Simulation summary

Compound & Space group & System & Method & min. optical phonon freq. at Γ (imag. as negative) [cm⁻¹] \\
\hline
In$_{2}$Au & Fm$\bar{3}$m & uniaxial strain ∥ [111]: +0.8% & PBEsol & 115.3 \\
CdHg4SSeTe3 & Cm & - & r²SCAN & 15.25 \\